Calculated properties

We ran HSE on the vacancy–W complex (VHf–WHf) in baddeleyite-type hafnium oxide (charge -1, spin 1/2, about C1 symmetry, nucleus: Hf with 7 O at 2.04 to 2.26 Å, 4.28 Å from the atom with the most spin) (remark: this charge is never the stable one; the isotropic part lacks core polarization) and found that its ¹⁷⁷Hf isotropic hyperfine parameter a_iso is 1.73 MHz and its ¹⁷⁷Hf dipolar HFC A_dip (A∥ = A_iso + 2A_dip) is 0.38 MHz. We ran r2SCAN on HSE06 geometries on the H–Ti complex (H_i–Ti_Hf) in HZO (space group Pc) (polar orthorhombic phase, Hf and Zr in alternate (001) planes, charge -3, spin 1, about C1 symmetry, nucleus: Hf with 7 O at 2.04 to 2.28 Å, 3.53 Å from the atom with the most spin) (remark: hardly checked against measurements for such a metal; the isotropic part lacks core polarization) and found that its ¹⁷⁷Hf isotropic hyperfine parameter a_iso is 2.18 MHz and its ¹⁷⁷Hf dipolar HFC A_dip (A∥ = A_iso + 2A_dip) is 0.14 MHz.